Calculated properties

At the DFT-r2SCAN level, Pd5AuP2 in Immm shows an energy of formation of -0.41 eV/atom. At the DFT-r2SCAN level, Sr2Mg3ZnSn4 in P-4m2 shows an energy of formation of -0.44 eV/atom. At the DFT-r2SCAN level, YSc3Rh in Pmmn shows an energy of formation of -0.35 eV/atom. At the r2SCAN+U level, Ba3Cr2O7 in P-1 shows an energy of formation of -2.64 eV/atom.